Computed values

trigonal InGa₃Se₂S₂ [P3m1, #156]
functional: revTPSS
calculated energy gap: 1.0 eV

face-centered cubic Ru, (110) facet, d_slab = 8.0 Å
functional: DFT (PBEsol)
calculated energy gap: 0.0 eV
experimental value: bulk Ru (hexagonal, P63/mmc): band gap = 0 eV (a metal, no gap)

rhombohedral YAlO₃ [R-3c, #167]
functional: GLLB-SC
calculated energy gap: 8.5 eV

ZnS, (10-10) slab, thickness: approx. 13 Å
functional: HSE06@PBE
calculated energy gap: 3.3 eV